Calculated properties

Q: What does unimolecular rate theory on CCSD(T)//PBE0-D3(BJ) give for gaseous Rh(CH2CHCHCH2)Cp (10 Pa in a N2 background of 100 Pa) (remark: the same calculation in ωB97M-V missed its lab check on main-group rates; the fastest channel needs a change of spin, so may be far slower)?
A: The lg(k_upper / s⁻¹) at 100 °C, one-step unimolecular decomposition, sum over channels is -28.8, the lg(k_upper / s⁻¹) at 200 °C, one-step unimolecular decomposition, sum over channels is -18.4, the lg(k_upper / s⁻¹) at 300 °C, one-step unimolecular decomposition, sum over channels is -11.7, the lg(k_upper / s⁻¹) at 400 °C, one-step unimolecular decomposition, sum over channels is -6.9 and the temperature where the upper bound to the summed rate of one-step unimolecular decomposition pathways equals 0.01 s⁻¹ is 550 °C.

Task: estimate the vdW-DF2 result for GaEt3 adsorbed on bare Ru(0001) (coverage 0.99 per nm², reacted: split into GaC2H5 (on Ru) and 2 × C2H5 (on Ru), 2 Ga-C bonds opened) (remark: the same calculation in r2SCAN+rVV10 missed its lab check; other products may be lower).
Answer: reaction energy for chemisorption from the gas, with reaction at the surface (negative = exothermic) -1.84 eV

Task: estimate the ωB97M-V//ωB97X-D3(BJ) result for the removal of one bromine atom from an isolated RhOBr2 molecule to leave RhOBr (remark: not checked against measurements).
Answer: bond dissociation energy at 0 K 2.12 eV

Q: What does rev-vdW-DF2 give for the elementary step CH3C* + O* → CH2C* + OH* on Co(0001) (remark: not checked against measurements)?
A: The reaction energy E_rxn, non-interacting separate adsorbates is 0.47 eV.